Computed values

Ga2SnBi2 in I4/mmm | HISS | theoretical band gap: 0.00 eV